Within r²SCAN, a carbon dopant on a nitrogen site (site 4 of 4) in MgZnSi2N4 (No. 4) (dopant: C, 12.5%) is found to have a net μ_spin per cell of 1 μB and a maximum atom-resolved spin moment of 0.355 μB.
Within r2SCAN+rVV10, a lead dopant on an aluminum site in Sc2InAlO6 (No. 146) (1 of 4 replaced) is found to have a net μ_spin per cell of 1 μB and a maximum atom-resolved spin moment of 0.144 μB.
Within GGA-PBE, the neutral titanium self-interstitial in Hf3TiS8 (No. 10) (24-atom supercell) (remark: doubtful: the moment doesn't fit the electron count, so bands are partly filled on this k-mesh) is found to have a net μ_spin per cell of 0.681 μB and a maximum atom-resolved spin moment of 0.194 μB.
The neutral nitrogen vacancy (site 1 of 6) in Y2InGaAl2N6 (No. 1) (36-atom supercell) was studied in GGA-PBE, where its net μ_spin per cell equals 1 μB and its maximum atom-resolved spin moment equals 0.053 μB.
The neutral zinc vacancy in ZnSnO3 (No. 155) (40-atom supercell) was studied in LDA, where its net μ_spin per cell equals 2 μB and its maximum atom-resolved spin moment equals 0.282 μB.
Within HSE, the neutral tellurium vacancy (site 4 of 5) in SnGeSb2Te5 (No. 8) (36-atom supercell) (remark: doubtful) is found to have a net μ_spin per cell of 0.000 μB.
The neutral phosphorus self-interstitial in cristobalite-like BPO4 (30-atom supercell) was studied in r²SCAN, where its net μ_spin per cell equals 1 μB and its maximum atom-resolved spin moment equals 0.373 μB.
A tin dopant on an aluminum site in ScAlO3 (No. 161) (1 of 8 replaced) was studied in LDA, where its net μ_spin per cell equals 0.998 μB and its maximum atom-resolved spin moment equals 0.261 μB.
Within GGA-PBE, a molybdenum dopant on a tantalum site in Ta2O5 (No. 55) (1 of 8 replaced) is found to have a net μ_spin per cell of 1 μB and a maximum atom-resolved spin moment of 0.758 μB.
The neutral aluminum vacancy in LuAlO3 (No. 161) (40-atom supercell) was studied in GGA-PBEsol, where its net μ_spin per cell equals 2.999 μB and its maximum atom-resolved spin moment equals 0.358 μB.
Within r²SCAN, Pb substituting for Sc in AuScO2 (R-3m) (1 in 7) (remark: doubtful) is found to have a net μ_spin per cell of 0.998 μB.
Within HSE06+D3(BJ), Al substituting for Ge in SnGeO4 (Pmn21) (1 in 4) (remark: doubtful) is found to have a net μ_spin per cell of 0.500 μB and a maximum atom-resolved spin moment of 0.195 μB.